Computed values

Ge7Si3 (R3m)
functional: DFT (LDA)
calculated highest occupied to lowest unoccupied eigenvalue gap: 0.160 eV

Sn7ZnO8 (Pmm2, No. 25), nitrogen replacing oxygen (site 6 of 6), 12.5% N doping
functional: r2SCAN+rVV10
calculated highest occupied to lowest unoccupied eigenvalue gap: 0.000 eV

TiSnS3Se (P3m1), neutral Sn-on-Ti antisite, 24-atom cell
functional: PBE+D3(BJ)
calculated highest occupied to lowest unoccupied eigenvalue gap: 0.000 eV

In2AlP2Sb (P3m1, No. 156), neutral indium vacancy (site 1 of 4), supercell of 36 atoms
functional: DFT (r2SCAN)
remark: doubtful: the moment doesn't fit the electron count, so bands are partly filled on this k-mesh
calculated highest occupied to lowest unoccupied eigenvalue gap: 0.000 eV